Computed values

Within r²SCAN+rVV10, the reaction B(CH3)3(g) → B(CH3)2* + CH3* (dissociative adsorption) at two bonded surface atoms (bare Ge and bare Ge) on otherwise hydrogen-terminated Ge(110) surface (1.36 nm² slab cell) (remark: not checked against measurements) is found to have a binding energy before reaction (negative if bound) of -0.36 eV and a reaction energy with the separated reactants as the zero of energy, to the product of -1.18 eV.
The reaction O-SiCl3* + H2O2 → O-SiCl2(OOH)* + HCl (co-reactant's ligand exchange; following O-H* + SiCl4 → O-SiCl3* + HCl; the grafted Si is bonded to one O of the surface) on α-cristobalite SiO2(101) with 4.9 single silanols per nm² (1.63 nm² cell) was studied in HSE06-D3(BJ)//r²SCAN+rVV10 with a CCSD(T) cluster correction (remark: not checked against measurements), where its initial-state adsorption energy ΔE_ads (negative if energetically favourable) equals -0.59 eV, its reaction energy from separated reactants to separated products equals -0.07 eV, its net energy change for adsorption plus surface reaction, starting from separated reactants and excluding product desorption equals -0.50 eV and its gaseous product desorption energy equals 0.43 eV.
The reaction Si-H* + Ta(NMe2)5 → Si-NMe2* + TaH(NMe2)4 (ligand's swap with surface hydrogen) on H-terminated Si(100)-(2×1) with one H per dimer atom (periodic cell with a 1.18 nm² cross section) was studied in r²SCAN+rVV10 (remark: not checked against measurements), where its initial-state adsorption energy ΔE_ads (negative if energetically favourable) equals -0.80 eV, its reaction energy from separated reactants to separated products equals 0.12 eV, its net energy change for adsorption plus surface reaction, starting from separated reactants and excluding product desorption equals 0.16 eV and its gaseous product desorption energy equals -0.03 eV.